DFT results

Q: What does r2SCAN give for fluorpyromorphite (Pb₅(PO₄)₃F)?
A: The bulk modulus B is 73 GPa.

Q: What does r2SCAN give for Mg4Pd3Sn8 [P-4m2]?
A: The real part of the dielectric function at 633 nm is -15 and the optical dielectric constant (imaginary part, 633 nm) is 25.

Task: estimate the r2SCAN result for RuGe [Pnma, no. 62].
Answer: density of electronic states at ε_F 0.75 per eV per atom

Q: What does r2SCAN give for SrNi₅ [P6/mmm, no. 191]?
A: The site-projected magnetic moment of Sr is -0.05 Bohr magnetons.

Task: estimate the r2SCAN result for Co2GeP [P21/c].
Answer: Im ε_inter at ħω = 0.5 eV 24, Im ε_inter at ħω = 0.75 eV 17, Im ε_inter at ħω = 1 eV 16, Im ε_inter at ħω = 1.25 eV 24, Im ε_inter at ħω = 1.5 eV 31 and Im ε_inter at ħω = 2 eV 21

Task: estimate the r2SCAN+rVV10 result for TlTcH₂Br₈ [C2/m, no. 12].
Answer: energy separation to the next valence band of the same spin 0.13 eV

Task: estimate the r2SCAN result for AcZn2PN4 [I-42m].
Answer: theoretical energy gap 1.8 eV

Q: What does r2SCAN give for YIrBi [P-62m]?
A: The cell volume per atom is 22 Å³ per atom.

Task: estimate the r2SCAN result for DyCdGa [P-62m].
Answer: per-atom electron population of the occupied Dy(5d) states 2.2, barycentre of the filled part of the Dy 5d band referenced to the Fermi energy -2.27 eV, per-atom electron population of the occupied Cd(4d) states 9.9, barycentre of the filled part of the Cd 4d band referenced to the Fermi energy -9.44 eV, per-atom electron population of the occupied Ga(4s) states 1.3 and barycentre of the filled part of the Ga 4s band referenced to the Fermi energy -6.64 eV

Task: estimate the r2SCAN result for Ti₂Au₃Zn₃ [R3m, no. 160].
Answer: PDOS(E_F) of titanium 3d orbitals per eV per atom of Ti 0.79, PDOS(E_F) of gold 5d orbitals per eV per atom of Au 0.060 and PDOS(E_F) of zinc 3d orbitals per eV per atom of Zn 0.006

Q: What does r2SCAN+rVV10 give for K₃CeU₃Te₈ [R-3m, no. 166]?
A: The volume magnetization μ_0M is 0.18 T and the spin polarization P at the Fermi energy is 100 %.

Q: What does HSE06 give for Rb2ZnH4 [Pnma]?
A: The theoretical smallest direct band-gap energy E_g,dir is 5.23 eV and the theoretical band-gap energy (incl. SOC) is 5.19 eV.

Q: What does r2SCAN give for MnAlSi [P4/nmm]?
A: The volume magnetization μ_0M is 0.60 T and the spin polarization P at the Fermi energy is 25 %.

Task: estimate the r2SCAN result for V₁₀Mo [C2/m, no. 12].
Answer: ρ × λ (worst axis) 12.6 ×10⁻¹⁶ Ω m²

Task: estimate the r2SCAN result for Sr₃Rh₂Ge₇ [Cmmm, no. 65].
Answer: ρ × λ (worst axis) 60.0 ×10⁻¹⁶ Ω m²

Task: estimate the HSE06 result for Y₆CoBr₁₀ [P-1, no. 2].
Answer: theoretical energy gap 0.8 eV